First-principles data

Boltzmann equation in r2SCAN predicts that Ca2Sn (Pnma, #62) has a ratio of coherence conductivity κ_c to total lattice thermal conductivity κ_L at 300 K (BTE with the r2SCAN functional) of 8.73 %, a ratio of the largest to the smallest principal lattice thermal conductivity at 300 K calculated with r2SCAN of 1.27, a smallest principal value of the lattice thermal conductivity tensor at 300 K calculated with the r²SCAN functional of 1.29 W/m-K, a mode-averaged phonon linewidth normalized by frequency at 300 K with the r2SCAN meta-GGA of 2.2 % and a lattice thermal conductivity (κ_xx + κ_yy + κ_zz)/3 at 300 K (r2SCAN, BTE) of 1.45 W/m-K.
HSE gives SrLaMnSbO6 (Pc, #7) a calculated band-gap energy of 3.21 eV.